[r2SCAN+rVV10] SiOCN (amorphous, 11 at% H, model formula Si40O40N18C10H14), one CO2 molecule, at one cell's bottleneck, in a ring of 8 Si, 1 C, 2 N and 5 O atoms, centred 2.17 Å from the nearest atom of the undisturbed glass, closest contact C to H 2.35 Å, at the transition state (remark: the glass is a bond-switching model; for the intact gas, which may also react with the glass): harmonic wavenumber ν̃ of the 7th highest guest mode in a rigid glass matrix = 150 cm-1, harmonic wavenumber ν̃ of the 8th highest guest mode in a rigid glass matrix = 130 cm-1
[B3LYP-D4/C-PCM] the second intermediate in the aqueous cleavage of the Si-N bond of Si(OH)3-N(SiH3)2 (a cluster model of silicon nitride) by two HF, 3 further explicit waters, etchant at 1 mol/L, its parts already together, associative path; at this point: adduct: silicon–nitrogen separation along the bond to the leaving group = 1.743 Å, Si–F bond distance (new bond) = 1.715 Å, angle between the newly bound group and the leaving group at the reaction center = 94 °